According to ωB97M-V//PBE0-D3(BJ), the gas-phase reaction [ZnH(OMe)]2 → 2 ZnH(OMe) (remark: not checked against measurements) has a heat of dissociation at 298 K of 166.7 kJ mol⁻¹, a Gibbs free energy of reaction at 298 K and 1 bar of 122 kJ mol⁻¹, a Gibbs free energy of reaction at 500 K and 1 bar of 91 kJ mol⁻¹ and a Gibbs free energy of reaction at 700 K and 1 bar of 60 kJ mol⁻¹. According to r2SCAN-D4//PBE0-D3(BJ), the gas-phase reaction [BEt3]2 → 2 BEt3 (remark: not checked against measurements; the dimer is a loose pair) has a heat of dissociation at 298 K of 16.7 kJ mol⁻¹. At the CCSD(T)//PBE0-D3(BJ) level, the gas-phase reaction [SnCl2]2 → 2 SnCl2 shows a heat of dissociation at 298 K of 105.8 kJ mol⁻¹. According to ωB97M-V//PBE0-D3(BJ), the gas-phase reaction [Ca(Me-amd)2]2 → 2 Ca(Me-amd)2 (Me-amd: N,N'-dimethylacetamidinato) (remark: not checked against measurements) has a heat of dissociation at 298 K of 180.2 kJ mol⁻¹, a Gibbs free energy of reaction at 298 K and 1 bar of 124 kJ mol⁻¹, a Gibbs free energy of reaction at 500 K and 1 bar of 84 kJ mol⁻¹ and a Gibbs free energy of reaction at 700 K and 1 bar of 43 kJ mol⁻¹.